Calculated properties

Hf₃ZrC₂Sb₂ (No. 156) | r²SCAN | N(EF) including spin-orbit coupling: 0.45 per eV per atom
Ba2PdPt2 (Immm) | r²SCAN | N(EF) including spin-orbit coupling: 0.28 per eV per atom